[DFT-r2SCAN] ZnSeF in C2, (100) surface, 13.6 Å film: calculated smallest direct gap = 1.341 eV
[DD-RSH-CAM] zinc silicate-V in #74, Se dopant on a Si site, 1 in every 4 substituted: calculated widest gap near the Fermi level = 5.217 eV, calculated gap between filled and empty levels = 5.217 eV [expt.: undoped Zn2SiO4 (willemite, R-3): band gap = 5.4 eV]
[DFT (LDA)] rhombohedral Sc₂Mn₃Al in #166, Mg dopant on a Sc site, 1 in every 8 substituted: density of states within about 0.4 eV of the Fermi level = 1.053 states/eV per atom
[DFT-PBEsol] monoclinic In₂Cu₂Sn in #15: volume = 19.7 Å³ per atom
[r2SCAN+rVV10] hexagonal dipotassium ditelluride (KTe) in #194, (112̄0)-oriented surface, slab thickness = 13.9 Å: electron affinity = 2.95 eV
[LDA (VWN)] ScPt2Zn2Ga2 in R-3m, (0001) surface, 6.9 Å film: density of states within about 0.2 eV of the Fermi level = 0.529 states/eV per atom
[DFT-HSE06] tetragonal La₃Ga₄Cl in #140, Al dopant on a Ga site, 1 in every 16 substituted: substitution energy = 0.36 eV
[DFT-PBEsol] trigonal Ba₂MgSn₆ in #164, (101̄0)-oriented surface, slab thickness = 12.0 Å: surface energy = 0.48 J/m²
[r2SCAN+SOC] tetragonal CaMg₅La₂ in #139: density of states within about 0.2 eV of the Fermi level = 0.745 states/eV per atom
[DFT-r2SCAN] monoclinic Sr₂Ir₂Sn in #15: energy of formation = -0.56 eV per atom
[PET-OMat-S (machine-learned potential)] orthorhombic Ti₈Cd₂CuAg in #25 (remark: doubtful: it relaxed to a cell whose proportions differ from the given one's by over 8%): energy of formation = -0.07 eV per atom
[DFT (LDA)] orthorhombic ScZnRhO₄ in #74, Pb dopant on a Rh site, 1 in every 4 substituted (remark: doubtful): net spin moment of the cell = 0.007 μB, largest spin moment on one atom = 0.001 μB
[DFT-PBEsol] monoclinic Y₂CuTe in #11, Co dopant on a Cu site, 1 in every 8 substituted: substitution energy = 0.15 eV
[DFT-PBEsol] Ti₃Mo₂Zn, (101)-oriented film, around 9 Å thick, {310} surface in the parent cubic setting, substitutional Nb on the outermost Ti sites: calculated band gap = 0.00 eV
[DFT-PBEsol] tetragonal WFe₂Al in #123: volume = 12.1 Å³ per atom
[r2SCAN+D4] rhombohedral LaFBrI in #160, S dopant on an I site, 1 in every 7 substituted: net spin moment of the cell = 1 μB, largest spin moment on one atom = 0.711 μB